Computed values

* amorphous In-Ga-Zn oxide (In:Ga:Zn = 5:1:3), In atom (with a share of the trapped electrons; neighbours O at 2.09, 2.11 and 2.19 Å; nearest metal In at 2.81 Å; 3.85 Å from the defect) at interstitial H (charge -1; as a hydroxyl; nearest metals Zn at 2.4 Å, Ga at 2.5 Å, In at 2.6 Å, In at 2.7 Å and In at 2.8 Å): LAK ΔSCF on r2SCAN geometries (remark: not checked against measurements; a learned potential made the glass; metals trap two of the electrons, and in HSE06 such forms are almost never as stable as charge +1; without the cell's charged background, about 0.2 eV higher per unit of positive charge) In 3d binding energy relative to the average for indium in the defect-free film -0.37 eV
* bond scission of adsorbed CH₃CH₂I that gives C₂H₅* and I* on rhodium (111): harmonic transition-state theory on r2SCAN+rVV10//rev-vdW-DF2 (remark: the same calculation in rev-vdW-DF2 missed its lab check on barriers; the slab's lower magnetic state isn't used) log10 k_f(200 °C) in s⁻¹ 9.6, log10 k_f(300 °C) in s⁻¹ 10.2, log10 k_f(400 °C) in s⁻¹ 10.7, log10 of the reverse rate constant in s⁻¹ at 300 °C, per site at unit coverages -2.3, log₁₀ of the surface reaction probability per collision from the gas phase at 300 °C 0.0
* free-standing (001) slab of polar orthorhombic (Pca21) HfO₂ with 6 cation layers, polar axis [001], no adsorbates, faces labeled by the initial (as-cut) polarization direction: PBEsol on r2SCAN+rVV10 geometries (remark: not checked against measurements) total energy of the corresponding bulk phase relative to the bulk m-phase (P21/c) 60.0 meV per cation
* bare Cu(111) surface, reaction Hf(NEtMe)4 → C12H31HfN4* + H* (by C-H scission; Hf(NEtMe)4 = tetrakis(ethylmethylamido)hafnium) at a full inhibitor layer of ethanol (bound by EtOH → C2H5O* + ½ H2; 4.7 per nm²), 1.48 nm² of surface per supercell: rev-vdW-DF2//r2SCAN+rVV10 (remark: not checked against measurements; an unconfirmed saddle; the inhibitors move aside, over an unknown barrier) apparent activation energy relative to the separated reactants 1.15 eV, transition-state energy relative to the adsorbed state 1.78 eV, ΔE_TS = E_TS(with inhibitor) − E_TS(without inhibitor), best site on each surface 1.90 eV